- bare Cu(111) surface, surface Cu atom (bonded to 9 Cu, and to Br and Ti of the adsorbate; 0.1 Å above the adsorbate-free surface's top heavy atom; one of 2 alike) beside intact adsorbed TiBr4, θ = 1.14 nm⁻²: PBEsol ΔSCF on r2SCAN+rVV10 geometries (remark: its lab check passed, but had no case like this) Cu 2p3/2 BE (vs. E$_{F}$, one-point calibration to experiment) 932.65 eV, Cu 2p3/2 core-level shift with respect to the substrate line -0.16 eV